{"formula": "WF6", "sg": "Pnma", "xc": "rev-vdW-DF2", "remark": "has imaginary modes", "ω_max (no LO–TO splitting) [cm-1]": 736, "zero-point vibrational energy (ZPVE) [eV atom⁻¹]": 0.057, "molar vibrational entropy at 298 K (per mole of formula units) [J/(mol K)]": 208.7}
{"formula": "amorphous gallium zinc oxide with an atomic Ga:Zn ratio of 1:1", "case": "O atom (neighbours Ga at 1.82 Å (which has 3 O), Ga at 1.89 Å (4 O), Zn at 1.93 Å (3 O); 2.92 Å from the defect) at an O vacancy (charge +2; the missing O was bonded to 2 Ga and 2 Zn; nearest metals Ga at 2.5 Å, Zn at 2.6 Å, Zn at 3.0 Å, Ga at 3.1 Å and Zn at 3.1 Å)", "xc": "r2SCAN ΔSCF", "remark": "not checked against measurements; a learned potential made the glass; without the cell's charged background, about 0.2 eV higher per unit of positive charge", "O 1s core-level binding energy shift relative to the O average in the defect-free film [eV]": 1.10}